Within hybrid DFT (HSE06), the (010) face of orthorhombic TiCu2 in Cmcm, No. 63 (thickness t = 11.3 Å) is found to have an electron work function of 4.6 eV.
Within PET-MAD-S 1.6 (machine-learned potential), the (110) surface of V3W3N4 in P4mm (8.2 Å film) is found to have a surface formation energy of 1.9 J m⁻².
Neutral antisite aluminum on the iron sublattice (AlFe) in cubic Fe2AlGe in Pm-3m, No. 221 (periodic cell with 32 atoms) was studied in r2SCAN+rVV10, where its density of electronic states g(E) within roughly 0.4 eV on either side of the Fermi level equals 0.631 states/eV per atom.
Within DFT (r2SCAN), Zn substituting for Ga in YRhGa in Pnma (1 in 8) is found to have a density of electronic states g(E) within roughly 0.4 eV on either side of the Fermi level of 0.558 states/eV per atom.
A 2D sheet of trigonal PbClI in P3m1, No. 156 (1-layer slab) was studied in r2SCAN+rVV10 (remark: doubtful), where its IP equals 7.0 eV.
Within DD-RSH-CAM, an antimony dopant on a boron site (SbB) in cubic BN in F-43m, No. 216 (substituted fraction x = 1/27) is found to have a calculated widest DOS gap near the Fermi level E_F of 4.872 eV. As measured, undoped BN (cubic (c-BN), F-43m) has a band gap of 6.35 eV.
Within r2SCAN+D3(BJ), a 2D sheet of monoclinic AgNCO in P21/m, No. 11 (1-layer slab) is found to have an IP of 7.3 eV.
Within DFT (r2SCAN), a 2D sheet of hexagonal Fe2Ga2S5 in P63/mmc, No. 194 (1-layer slab) (remark: not the ground state) is found to have a net spin moment of 0.9 Bohr magnetons per atom.